DFT results

Formula  Symmetry  System  Method  Result
Mo3Ge2Si4  I4/mmm  (001) surface, 11.9 Å film  r2SCAN meta-GGA  average DOS within approximately ±0.2 eV of the Fermi level 0.393 states/eV per atom
Pb2Cd2Sn4Te3S5  Cm  -  GGA-PBEsol  calculated band gap 0.0 eV